First-principles data

PBE+D3(BJ) run on tetragonal AgCuIn₄ (I422, #97), (100) surface, 13.7 Å slab finished: density of states within about 0.2 eV of the Fermi level = 0.446 states/eV per atom
DFT-PBE run on GaAlAsSb (P3m1), Cd substituting for Al, 1 in 9 finished: lattice constant a = 4.228 Å, lattice constant c = 7.030 Å, mean distance from the doped site to its 4 nearest neighbours = 2.723 Å, change in volume per atom = 0.640 %
PET-OMat-S (machine-learned potential) run on tetragonal tungsten digermanide (I4/mmm, #139), (001) surface, 12.3 Å slab finished: surface energy = 1.3 J/m²
DFT (r2SCAN) run on trigonal ordered Cd₀.₅Zn₀.₅S (P3m1, #156), (11-20) surface, 3.9 Å slab finished: calculated band gap = 3.1 eV
optB88-vdW run on zabuyelite (Li2CO3) (C2/c), (001) surface, 11.2 Å film finished: ionization potential = 6.5 eV
GFN1-xTB (tight binding) run on rhombohedral ordered Ge₀.₉Si₀.₁ (R3m, #160) finished: elastic constant C33 = 124.4 GPa, elastic constant C44 = 31.12 GPa
MACE-MPA-0 (machine-learned potential) run on cubic BeFeCo₂ (Fm-3m, #225) finished: shear modulus (Hill average) = 93.72 GPa, Young's modulus (Hill average) = 242.6 GPa, highest zone-centre vibration of the computed cell = 446.3 cm⁻¹, Poisson's ratio (Hill average) = 0.294, longitudinal speed of sound in a polycrystal = 6.621 km/s, transverse speed of sound in a polycrystal = 3.576 km/s
hybrid DFT (HSE06) run on Al2AsSb (P1) finished: calculated widest gap near the Fermi level = 1.413 eV, calculated gap between filled and empty levels = 1.413 eV
DFT-PBEsol run on monoclinic CoNiGeSi (P2₁/m, #11) finished: density of states within about 0.2 eV of the Fermi level = 0.397 states/eV per atom
HSE06@PBE run on PbGeO2 (Pc), sheet, 2 layers finished: calculated smallest direct gap = 3.412 eV
PET-OMAD-S+D3(BJ) (machine-learned potential) run on ZrTiS4 (P21/m) finished: volume = 17 Å³ per atom
GFN1-xTB (tight binding) run on Si7Ge (P-43m), neutral Ge-on-Si antisite (next to 1 Ge and 3 Si), 32-atom cell finished: calculated widest gap near the Fermi level = 0.235 eV, calculated gap between filled and empty levels = 0.235 eV
PBE+D3(BJ) run on hexagonal TiMoSe₂Te₂ (P-6m2, #187), bromine-for-selenium substitution, biaxially strained by -0.8% in the ordered crystal's own (0001) plane, 1 out of 8 finished: substitution energy = 0.9 eV
PBE+D3(BJ) run on monoclinic Sb₂SSeTe (Pm, #6) finished: volume = 27 Å³ per atom
DFT-PBE run on AlBP2 (Cm), (010) surface, 8.3 Å film finished: density of states at the Fermi level = 0.368 states/eV per atom
DFT (r2SCAN) run on cubic Hf3N4 (I-43d), neutral N interstitial, 28-atom cell, N-rich (remark: doubtful) finished: defect formation energy = 4.3 eV